cubic yttrium oxide (Ia-3), Ni_Y defect, Y site surrounded by 6 O atoms averaging 2.28 Å away, m_tot(q = +1) = 0 μB, m_tot(q = 0) = 1 μB | HISS (remark: a lower electronic state was found; the host also self-traps holes; such barriers missed their lab check, and real ones can be far lower) | classical h⁺ capture barrier (CCD curve crossing, q_initial = 0) 0.02 eV | hole capture barrier from Marcus theory (initial charge state 0) 0.02 eV
Si–O bond-breaking reaction of the OH⁻ anion with the aluminum silicate cluster SiF₃-OAl(OH)₂(H₂O) in water, associative attack at 1 molar etchant, with 3 more water molecules included explicitly | r2SCAN-D4/SMD//B3LYP-D4 (remark: this method missed its lab check; rough, as its top isn't a saddle; the metal has fewer neighbors than in many solids, so may react far more easily than its film; the metal may hold too few waters; forms with a further bridge, which can be much lower, were left out) | ΔG‡(25 °C, largest rise from reactants or any earlier minimum) 32.8 kJ mol⁻¹ | log10 of the per-bond transition state theory rate in s⁻¹ at 25 °C in 1 M etchant 7.1
reaction Al(CH₃)₃* → Al(CH₃)₂* + CH₃* on Ru(0001) precovered with 2.5 acac per nm², 1.59 nm² cell, acac: acetylacetonate | RPBE//rev-vdW-DF2 (remark: an adsorbed state may be short-lived; the barrier may be too low, as DFT didn't follow the whole path; the saddle is mainly another motion than the bond's breaking) | activation barrier relative to the adsorbed reactant 0.52 eV
nitrogen at a Σ = 19 (331)[1-10] symmetrical tilt boundary in an fcc copper bicrystal, 1 solute atom per 1.11 nm² | DFT (r2SCAN) (remark: not checked against measurements) | solute energy at the most stable free-surface site on either side of the fracture, relative to interstitial solution in bulk Cu (negative = segregates) -1.10 eV
F on O's site in amorphous In-Ga-Zn oxide (In:Ga:Zn = 1:2:1), at an O site originally bonded to Ga at 1.95 Å, Ga at 1.98 Å, Zn at 2.03 Å, In at 2.16 Å | DFT (r2SCAN) (remark: a learned potential made the glass; not checked against measurements; one site in one model) | Fermi level, counted upwards from the conduction band minimum, at which the ion takes two electrons and parts into a neutral O vacancy and a distant ion (charge +1) 0.83 eV
β-Si₃N₄(0001) (NH₂: 6.0 nm⁻², NH: 6.0 nm⁻²), band of the antisymmetric Si-N stretch of NH bonded to two Si (2 modes per cell) at the reacting site before the step N-H* + HfBr4 → N-HfBr3* + HBr, in-plane cell area of 1.5 nm² | rev-vdW-DF2 | average length of the stretching bonds 1.718 Å
TiI₄(g) + 3 SiH₃CH₃(g) → TiSi₂(s) + SiI₄(g) + 3 H₂(g) + 3 CH₄(g) | rev-vdW-DF2 (remark: this method missed its lab check, putting depositions too far uphill) | ΔE_elec of reaction -0.99 eV | reaction Gibbs energy at 200 °C with all gaseous species at partial pressures of 1 bar -2.19 eV | reaction Gibbs energy at 300 °C with all gaseous species at partial pressures of 1 bar -2.45 eV | reaction Gibbs energy at 400 °C with all gaseous species at partial pressures of 1 bar -2.70 eV
cubic ordered Mg₀.₁₂₅Zn₀.₈₇₅Se (F-43m), In_Zn defect, ordered alloy, Wyckoff position 4b, coordinated by 4 Se at an average distance of 2.47 Å | r2SCAN with HSE06 band edges (remark: a further charge may be stable; this method missed its lab check) | highest thermodynamically stable charge state 1 e | lowest value of q among the stable charge states 0.00 e
wurtzite gallium nitride (P6₃mc), Be_Ga–Zn_Ga, μ_tot(q = 0) = 0 μB, μ_tot(q = -1) = 1 μB | HISS (remark: one charge is never the lowest (negative U); a lower electronic state was found; one vibration describes it poorly; such values missed their lab check) | Huang–Rhys S of the final charge state 0 after a vertical transition at the geometry of charge state -1 21 | effective phonon energy ħΩ in charge state 0, along the 0/-1 configuration coordinate 61 meV | effective phonon energy ħΩ in charge state -1, along the 0/-1 configuration coordinate 57 meV
(101) face of α-cristobalite (SiO₂) bearing 4.9 single silanols (≡Si–OH) per square nanometre, reaction Y-O-H* + SiH(NMe2)3 → Y-O-SiH(NMe2)2* + HNMe2 (next cycle's ligand exchange; following O-H* + YCp3 → O-Y(C5H5)2* + CpH and then O-Y(C5H5)2* + H2O → O-Y(C5H5)(OH)* + CpH and then O-Y(C5H5)(OH)* + H2O → O-Y(OH)2* + CpH; the grafted Y is bonded to three O and one OH of the surface), in-plane supercell area of 1.63 nm² | HSE06-D3(BJ)//r2SCAN+rVV10 (remark: a surface group had already gained or lost an atom, unlike in the equation; the reference surface relaxed to a lower form; the starting fragment isn't quite the equation's) | lowest unoccupied eigenvalue of the final-state slab (E_vac = 0, any gas-phase product removed) -1.58 eV
HfZrO4 (Pc), Al on Hf's site next to F on O's site, polar orthorhombic phase, Hf and Zr in alternate (001) planes, charge -1, spin 1/2, on the O site with 2 Hf and 1 Zr at a mean 2.11 Å, about C1 symmetry, nucleus: Al with 5 O at 1.89 to 2.00 Å and 1 F at 1.93 Å, part of the defect, 4.05 Å from the atom with the most spin | hybrid DFT (HSE06) | ²⁷Al nuclear quadrupole coupling constant (NQCC) 4.56 MHz | η 0.50 | ∫(ρ↑ − ρ↓) dV over the atom's Voronoi cell 0.000 electrons
excess In atom in non-crystalline LaAlO₃, charge q = +2, E_F − E_VBM = E_g/2, mean of the per-cell minimum-energy sites | DFT (r2SCAN) (remark: not checked against measurements; a learned potential made the glass) | formation energy in the In-rich limit (bulk In reference) 1.50 eV | incorporation energy relative to an isolated In atom -0.90 eV
bare NiSi(010), in the setting Pnma, whose b is the shortest axis, surface Ni atom (bonded to 6 Si, and to Nb of the adsorbate; 1.3 Å below the adsorbate-free surface's top heavy atom; one of 2 alike) beside reacted NbCl5 (split into Cl3Nb (on Ni and Si), Cl (on Si) and Cl (on Ni and Si)), coverage 0.89 per nm² | r2SCAN+rVV10 (remark: the thin slab distorts; the surface is metastable, as it has a lower form; other products may be lower) | smallest bonded Ni–Si distance 2.31 Å | longest Ni–Si bond length 2.51 Å | substrate–adsorbate bond distance d(Ni–Nb) 2.73 Å
interstitial hydrogen close to the interface of SiO₂ with the (1-100) face of 4H-SiC, 5.6 Å into the 4H-SiC from interface 2, bonded to 1 C at charge +1, bonded to 4 Si at charge -1 | DFT (r2SCAN) (remark: one site in one model; the same calculation in HSE06 missed its lab check) | effective correlation energy U_eff at charge state 0 -1.15 eV
amorphous In-Ga mixed oxide with a molar In-to-Ga ratio of 1:5, Ga atom (bonded to 4 O; 3.89 Å from the defect) at an O vacancy holding one H (charge -1; as H on metal; the missing O was bonded to 3 Ga; nearest metals Ga at 1.9 Å, Ga at 2.1 Å, Ga at 2.2 Å, Ga at 3.2 Å and Ga at 3.3 Å) | DFT (r2SCAN) (remark: not checked against measurements; a learned potential made the glass; metals trap two of the electrons, and in HSE06 such forms are almost never as stable as charge +1; without the cell's charged background, about 0.2 eV higher per unit of positive charge; with the core hole its sign may differ) | initial-state contribution to the Ga 1s binding energy shift from the average over Ga atoms in the defect-free film -0.27 eV | initial-state Ga 1s core-level shift (CLS) from the same atom's binding energy in the pristine structure -0.02 eV
α-AlF₃ (11-20), reaction Al* + 3 F* + 3 SiBr4(g) → Al vacancy + AlBr3(g) + 3 SiFBr3(g) at a top Al atom (originally bonded to 5 F), surface area of 1.39 nm² per cell | r2SCAN+rVV10 (remark: this method missed its lab check on which materials etch) | overall reaction energy per removed atom 3.30 eV